Simulation summary

## bare copper(111), reaction Hf(OiPr)4 → C12H27HfO4* + H* (by C-H scission; Hf(OiPr)4 = tetraisopropoxohafnium) at a full inhibitor layer of butanethiol (bound by BuSH → C4H9S* + ½ H2; 6.1 per nm²), less one molecule per cell,, 1.48 nm² cell, gas at 10 Pa
transition-state theory on rev-vdW-DF2//r2SCAN+rVV10 results
remark: not checked against measurements; a surface atom is drawn up, over an unknown barrier; an unconfirmed saddle; with estimated vibrations
decadic logarithm of the reverse reaction rate constant, k in s⁻¹, at 250 °C: 7.8

## beta-Si₃N₄, native N interstitial, charge +1, C1 symmetry, local vibrational mode: the 2nd highest of 2, mainly a stretch of Si-N, in a phonon gap
RPBE at r2SCAN's lattice results
remark: its lab check passed, but had no case like this; the structure may be metastable in r2SCAN; may lie within the host's longitudinal optical band
harmonic vibrational wavenumber: 784 cm^-1

## polar orthorhombic (Pca21) Hf0.5Zr0.5O2 with La on 6.25% of the cation sites and Ta on 6.25% of the cation sites, stress-free, one quasi-random Hf14Zr14La2Ta2O64 cell
DFT-PBEsol results
remark: not checked against measurements
calculated band gap (counting any defect levels): 3.63 eV

## Al₂O₃ film on the As-terminated In₀.₅Ga₀.₅As(001) substrate, mean line of the regular O atoms inside the amorphous Al2O3 in a stack
PBEsol on HSE06 geometries results
remark: one small model of the interface; the alloy is an ordered stand-in
σ(ΔE_B) over atoms for O 1s (initial state): 0.48 eV

## Nb–N bond cleavage in NbO(OH)₂-NHNbO(OH)₂ (a cluster model of an oxidized niobium nitride surface) by H₃PO₄ in aqueous solution, 3 further explicit waters, etchant at 1 mol/L, a path on which the metal first binds the new group
PBE0-D3(BJ)/SMD//B3LYP-D4 results
remark: this method missed its lab check; the change with temperature is unreliable; another path, with a much lower barrier, may be taken instead; the metal has fewer neighbors than in many solids, so may react far more easily than its film; the metal may hold too few waters; ωB97M-V's barriers on metals are below measured ones; forms with a further bridge, which can be much lower, were left out
log10 k (Eyring, per bond, k in s⁻¹, 80 °C, 1 M etchant): 8.4
log10 k (Eyring, per bond, k in s⁻¹, 160 °C, 1 M etchant): 9.2

## hydroxylated (101) face of α-cristobalite SiO₂ with 4.9 OH nm⁻² present as single silanols, band of the Si-O stretch of OH bonded to Si (mixed with the bend of OH bonded to Si; motion of the slab's own bonds; 3 modes per cell) at the reacting site before the step O-H* + SiMe2(NMe2)2 → O-SiMe(NMe2)2* + CH4, 1.6 nm² cell
rev-vdW-DF2 results
d_avg of the bonds involved in the stretching mode: 1.644 Å

## Co solute at the (101̄1)[12̄10] STGB in hcp Ru, substituting for Ru, 7.6 solute atoms per nm²
PBEsol + Landauer transport results
remark: the same calculation in r2SCAN missed its lab check on pure metals' clean boundaries; the functionals differ widely on the added resistance; what a magnetic solute adds depends strongly on the functional; the functionals differ on the solute's moment; may not be converged; its magnetic state is unsure
RA_doped − RA_clean: 0.026 fΩ m²
resistance-area product: 0.310 fΩ m²
mean reflection coefficient for electrons: 33.4 %
areal Landauer conductance: 1.078 ×10¹⁵ S/m²

## CoSi₂ [Fm3̄m, No. 225], Al interstitial defect
DFT (r2SCAN) results
QTAIM atomic charge q(Al): 2.38 e
local magnetic moment on Al: 0.0 Bohr magnetons
Ω_rel: 9.0 Å³
closest Al-Si contact: 2.47 Å
closest Al-Co contact: 2.58 Å

## (001)-oriented Si with an otherwise H-saturated 2×1 surface reconstruction, reaction B(CH3)3(g) → B(CH3)2* + CH3* (dissociative adsorption) at the two atoms of one dimer (bare Si and bare Si), 2.36 nm² cell
transition-state theory on r2SCAN+rVV10 results
remark: this method missed its lab check on barriers
log10 of the barrier-crossing rate in s⁻¹ per vacant site from the gas phase at 400 °C and 1 Torr: 2.0
log10 of the barrier-crossing rate in s⁻¹ per vacant site from the gas phase at 600 °C and 1 Torr: 1.6
log10 of the barrier-crossing rate in s⁻¹ per vacant site from the gas phase at 800 °C and 1 Torr: 1.3
log10 of the barrier-crossing rate in s⁻¹ per vacant site from the gas phase at 1000 °C and 1 Torr: 1.2
log10 k for the surface reaction of the adsorbed reactant (k in s⁻¹, 400 °C): 11.5
log10 k for the surface reaction of the adsorbed reactant (k in s⁻¹, 600 °C): 11.6

## OH on an initially clean (111) surface of Cu₂O, coverage 0.81 per nm², intact
rev-vdW-DF2//r2SCAN+rVV10 results
remark: not checked against measurements; the gap nearly closes, so it's sensitive to the cell and method; distant slab atoms move, so it may depend on the cell's size; the surface is metastable, as it has a lower form
adsorption energy E_ads (negative = exothermic): -3.14 eV

## reduced-density amorphous InGaZnO₄ (ρ = 5.24 g cm⁻³), Zn atom (bonded to 4 O at 1.87 to 2.10 Å), defect-free, quenched sample 6
DFT (r2SCAN) results
remark: such values missed their lab check; a learned potential made the glass; the sign means little, as η is near 1
⁶⁷Zn quadrupolar coupling constant C_Q: 29.9 MHz
asymmetry parameter of the nuclear quadrupole interaction: 0.99

## HfO₂ (polar orthorhombic Pca2₁) doped with Al on 12.5% of the cation sublattice and charge-balanced by vacancies on 3.12% of O sites, stress-free, one quasi-random Hf28Al4O62 cell, single domain, axis 1 the long one and 3 along the polarization as counted from fluorite
hybrid DFT (HSE06) results
remark: not checked against measurements; a more distorted form of the stress-free polar phase is lower
e33 piezoelectric coefficient: -2.35 C m⁻²
e31 piezoelectric coefficient: -2.44 C m⁻²
e32 piezoelectric coefficient: -1.14 C m⁻²
e15 piezoelectric coefficient: -0.15 C m⁻²
e24 piezoelectric coefficient: 0.40 C m⁻²

## S-substituted GaAs (F-43m, As-site dopant fraction 6.25%, dopant concentration 1.4×10²¹ cm⁻³), periodic array of neutral dopants, at the undoped r2SCAN lattice, site symmetry -43m
DFT (r2SCAN) results
remark: not checked against measurements
average S nearest-neighbor distance: 2.474 Å
S off-centering distance: 0.00 Å
mean NN distance d_NN of the replaced atom (undoped host): 2.454 Å

## gaseous IMe, name: 1,3-dimethylimidazol-2-ylidene
ωB97M-V without VV10//ωB97X-D3(BJ) results
dipole moment: 2.50 D
orientationally averaged static electronic polarizability: 11.6 Å³

## amorphous WO₃ with 4.1 OH/nm² (model of the native oxide on W), butanethiol adsorbed, 1.46 nm² cell
r2SCAN+rVV10 results
remark: one patch of a glass that a learned potential made
dipole moment change per cell upon adsorption (positive end outward = positive): 0.29 e Å
zero-point energy (ZPE) contribution to the adsorption energy: 0.04 eV
harmonic ΔS of adsorption at 250 °C and 1 bar: -173 J/(mol K)

## a Si dangling bond (backed by two Ge and one O) near the interface of HfO2/SiO2 on Si0.75Ge0.25(001) strained to Si, 0.4 Å into the Si0.75Ge0.25 from interface 4, the lower (001) face of Si0.75Ge0.25 against SiO2, total charge 0, reaction: Si-H + HF → Si-F + H2
RPBE + transition-state theory with a kT/h prefactor results
remark: one path at one site in one model; the products have a lower arrangement; not checked against measurements
log10(k_rev/s⁻¹) with zero-point energy correction at 125 °C: -15.7
log10(k_rev/s⁻¹) with zero-point energy correction at 400 °C: -3.8